{"formula": "gas-phase TS for protolytic formation of BBr2N(CH3)2 from BBr3 and HN(CH3)2 with release of HBr", "case": "along the singlet reaction coordinate", "xc": "ωB97X-D3(BJ)", "B-Br distance (breaking bond) [Å]": 3.00, "B-Br Mayer bond order (breaking bond)": 0.25, "H-N distance (breaking bond) [Å]": 1.14, "H-N Mayer bond order (breaking bond)": 0.58, "B-N distance (forming bond) [Å]": 1.51, "B-N Mayer bond order (forming bond)": 1.01}
{"formula": "pre-reactive complex for the protonolysis reaction BBr2OCH3 + CH3OH → BBr(OCH3)2 + HBr in the gas phase", "case": "calculated as a singlet", "xc": "ωB97X-D3(BJ)", "B-Br distance (bond that the reaction breaks) [Å]": 2.01, "B-Br Mayer bond order (bond that the reaction breaks)": 1.13, "H-O distance (bond that the reaction breaks) [Å]": 0.97, "H-O Mayer bond order (bond that the reaction breaks)": 0.91, "B-O distance (bond that the reaction forms) [Å]": 1.59, "B-O Mayer bond order (bond that the reaction forms)": 0.72}